Simulation summary

* CoCu4In (F-43m), +1.6% biaxial strain in the (001) plane: DFT-r2SCAN (remark: doubtful: the cells may be in different spin or electronic states, so their differences needn't come from the stated change) DOS spin polarization near EF -54.81 %, largest local magnetic moment (spin contribution) 1.949 Bohr magnetons, E_strain -14.61 meV/atom, mean biaxial stress (tension positive) 1.668 GPa
* SrAu3Ni2 (P6/mmm): DFT-r2SCAN DOS spin polarization near EF -43.27 %, GH 48.80 GPa, Young's modulus E in the Hill approximation 128.5 GPa, C11 163.3 GPa, C12 82.17 GPa, C13 90.03 GPa
* InCr4NiSe8 (F-43m), +2.25% uniaxial strain along [001]: DFT-r2SCAN DOS spin polarization near EF -58.62 %, largest local magnetic moment (spin contribution) 3.077 Bohr magnetons, longitudinal stress in uniaxial tension (+) or compression (−) 1.057 GPa
* Zr2CoAs2 (P6_3/mmc, no. 194): DFT-r2SCAN (remark: doubtful) DOS spin polarization near EF -42.24 %
* Ba2RuPbS6 (P4/mmm), at 2 GPa: DFT-HSE06 (remark: doubtful) DOS spin polarization near EF -48.65 %
* Nb2ReS4Se2 (P3m1): HSE06+D3(BJ) (remark: doubtful) DOS spin polarization near EF -12.20 %
* CaEuFe4Si4 (Cmmm, no. 65), biaxial ε∥ = -2%, (010) plane: SCAN+rVV10 DOS spin polarization near EF -13.02 %, largest local magnetic moment (spin contribution) 6.471 Bohr magnetons
* Ru2NiSn3 (Cmmm, no. 65), lattice parameters set to Fe2NiSn3 values: DFT-HSE06 (remark: doubtful) DOS spin polarization near EF -28.17 %